Simulation summary

r2SCAN run on cubic aluminium nitride (F4̄3m), -3% equibiaxial strain in (001) finished: lowest zone-center optical phonon frequency (negative if imaginary) = 685.3 cm⁻¹, mean phonon thermal conductivity κph at a temperature of 300 K = 365.4 W/m·K, κL (⊥ c, 300 K) = 357.6 W/m·K, c-axis component of the lattice thermal conductivity tensor at 300 K = 381.1 W/m·K, κl,avg (300 K, no isotope scattering) = 366.1 W/m·K; vs observed: unstrained AlN (P63mc): thermal conductivity = 170 W/(m K) (packaging ceramic), thermal conductivity = 260 W/(m K) (ceramic, >99.8% purity); unstrained AlN (phase not stated): thermal conductivity = 185 W/(m K) (ceramic, sintered with 5% YF3, yttrium aluminate second phase)